DFT results

ωB97X-D3(BJ) predicts that gaseous WCl4Br⁺ (singlet, cation of: bromotetrachlorotungsten) has a Hirshfeld charge on the W atom of 0.63 e, a least positive Hirshfeld charge on one Cl atom of 0.03 e, a most positive Hirshfeld charge on one Cl atom of 0.07 e and a Hirshfeld charge on the Br atom of 0.17 e.

RPBE predicts that Mn at a Σ = 5 (001) twist boundary in fcc Cu (one solute atom per 0.64 nm²) (remark: only its sign in r2SCAN was checked against measurements) has a Rice-Wang change in the work of separation per solute atom (negative if embrittling) (solute at its most stable site on either fracture surface) of 0.23 eV.

r2SCAN + SOC gives KHg2-type SrAl2 (r2SCAN structure, axes a < c < b) a product ρλ of resistivity and mean free path (constant mean free path, along a) of 35.2 ×10⁻¹⁶ Ω m², a product ρλ of resistivity and mean free path (constant mean free path, along b) of 83.2 ×10⁻¹⁶ Ω m², a product ρλ of resistivity and mean free path (constant mean free path, along c) of 64.2 ×10⁻¹⁶ Ω m² and a product ρλ of resistivity and mean free path (constant mean free path, from the conductivity's mean over directions) of 53.5 ×10⁻¹⁶ Ω m².

r2SCAN+rVV10 gives the reaction F* + H* → HF(g) (recombinative desorption) at the two atoms of one dimer (Si-F and Ge-H) on otherwise H-terminated Si(001)-(2×1) (2.36 nm² cell) a F-H distance at the transition state (a bond that the reaction forms) of 1.06 Å, a Ge-H distance at the transition state (a bond that the reaction breaks) of 2.08 Å, a Si-F distance at the transition state (a bond that the reaction breaks) of 1.98 Å and a lower bound on the transition state's imaginary frequency of 240 cm-1.